r2SCAN + T-matrix and Boltzmann transport run on baddeleyite-type HfO2, Sn substituting for Hf (SnHf), neutral, 1e20 defects/cm³ (remark: this method missed its lab check; the host's anharmonic force constants fit less well than usual) finished: mean phonon-defect scattering rate (1.5 THz) = 1.4 ns⁻¹, mean phonon-defect scattering rate (2 THz) = 4.8 ns⁻¹, mean phonon-defect scattering rate (3 THz) = 13 ns⁻¹, mean phonon-defect scattering rate (4 THz) = 21 ns⁻¹, mean phonon-defect scattering rate (6 THz) = 24 ns⁻¹, mean phonon-defect scattering rate (8 THz) = 34 ns⁻¹
r2SCAN + T-matrix and Boltzmann transport run on 3C-SiC in F-43m, Pt substituting for C (PtC), neutral, 1e20 defects/cm³ (remark: this method missed its lab check) finished: mean phonon-defect scattering rate (2 THz) = 7.3 ns⁻¹, mean phonon-defect scattering rate (3 THz) = 610 ns⁻¹, mean phonon-defect scattering rate (4 THz) = 200 ns⁻¹, mean phonon-defect scattering rate (6 THz) = 67 ns⁻¹, mean phonon-defect scattering rate (8 THz) = 110 ns⁻¹, mean phonon-defect scattering rate (12 THz) = 130 ns⁻¹
HSE06 (partly with r2SCAN force constants) + T-matrix and Boltzmann transport run on wurtzite GaN in P63mc, As on Ga's site, neutral, 1e20 defects/cm³ (remark: the same calculation in r2SCAN missed its lab check) finished: mean phonon-defect scattering rate (1 THz) = 0.13 ns⁻¹, mean phonon-defect scattering rate (1.5 THz) = 0.85 ns⁻¹, mean phonon-defect scattering rate (2 THz) = 3.9 ns⁻¹, mean phonon-defect scattering rate (3 THz) = 69 ns⁻¹, mean phonon-defect scattering rate (4 THz) = 72 ns⁻¹, mean phonon-defect scattering rate (6 THz) = 54 ns⁻¹
PBEsol (partly with r2SCAN force constants) + T-matrix and Boltzmann transport run on beta-Ga2O3, Er substituting for Ga (ErGa), octahedral Ga site, neutral, 1e20 defects/cm³ (remark: the same calculation in r2SCAN missed its lab check) finished: mean phonon-defect scattering rate (1.5 THz) = 12 ns⁻¹, mean phonon-defect scattering rate (2 THz) = 120 ns⁻¹, mean phonon-defect scattering rate (3 THz) = 97 ns⁻¹, mean phonon-defect scattering rate (4 THz) = 55 ns⁻¹, mean phonon-defect scattering rate (6 THz) = 49 ns⁻¹
HSE06 (partly with r2SCAN force constants) + T-matrix and Boltzmann transport run on MgO, As substituting for Mg (AsMg), charge +1, no free-carrier scattering, 1e20 defects/cm³ (remark: the same calculation in r2SCAN missed its lab check on dopants that give free carriers; the defect's scattering is probably a little low) finished: mean phonon-defect scattering rate (2 THz) = 0.56 ns⁻¹, mean phonon-defect scattering rate (3 THz) = 9.2 ns⁻¹, mean phonon-defect scattering rate (4 THz) = 360 ns⁻¹, mean phonon-defect scattering rate (6 THz) = 60 ns⁻¹, mean phonon-defect scattering rate (8 THz) = 80 ns⁻¹, mean phonon-defect scattering rate (12 THz) = 140 ns⁻¹
PBEsol (partly with r2SCAN force constants) + T-matrix and Boltzmann transport run on cubic BAs in F-43m, Be substituting for B (BeB), charge -1, no free-carrier scattering, 1e20 defects/cm³ (remark: the same calculation in r2SCAN missed its lab check on dopants that give free carriers) finished: mean phonon-defect scattering rate (1.5 THz) = 0.072 ns⁻¹, mean phonon-defect scattering rate (2 THz) = 0.24 ns⁻¹, mean phonon-defect scattering rate (3 THz) = 1.7 ns⁻¹, mean phonon-defect scattering rate (4 THz) = 16 ns⁻¹, mean phonon-defect scattering rate (6 THz) = 25 ns⁻¹, mean phonon-defect scattering rate (8 THz) = 23 ns⁻¹
r2SCAN + T-matrix and Boltzmann transport run on ZnO, Hf substituting for Zn (HfZn), charge +2, no free-carrier scattering, 1e20 defects/cm³ (remark: this method missed its lab check on dopants that give free carriers; the defect's scattering is probably a little low; the change in the bonds probably reaches beyond the atoms calculated) finished: mean phonon-defect scattering rate (1.5 THz) = 90 ns⁻¹, mean phonon-defect scattering rate (2 THz) = 37 ns⁻¹, mean phonon-defect scattering rate (3 THz) = 55 ns⁻¹, mean phonon-defect scattering rate (4 THz) = 44 ns⁻¹
r2SCAN + T-matrix and Boltzmann transport run on GaSb, Ge substituting for Ga (GeGa), charge +1, no free-carrier scattering, 1e20 defects/cm³ (remark: this method missed its lab check on dopants that give free carriers; the defect's scattering is probably a little low; the change in the bonds probably reaches beyond the atoms calculated) finished: mean phonon-defect scattering rate (0.5 THz) = 0.0026 ns⁻¹, mean phonon-defect scattering rate (1 THz) = 0.051 ns⁻¹, mean phonon-defect scattering rate (1.5 THz) = 2.0 ns⁻¹, mean phonon-defect scattering rate (2 THz) = 6.4 ns⁻¹, mean phonon-defect scattering rate (3 THz) = 0.67 ns⁻¹